Simulation summary

Q: What does OFR2 give for hexagonal ditungsten nitride (W2N) [P63/mmc] ((0001) in-plane biaxial strain of +1.6%, no out-of-plane cell relaxation)?
A: The density of states N(E) averaged over approximately EF ± 0.2 eV is 0.666 states/eV per atom, the strain energy Es is 15.66 meV atom⁻¹ and the average of the two in-plane principal stresses (tension taken as positive) is 12.90 GPa.

Task: estimate the r2SCAN+rVV10 result for tetragonal CaCo2SiGa [I4mm].
Answer: density of states N(E) averaged over approximately EF ± 0.2 eV 0.522 states/eV per atom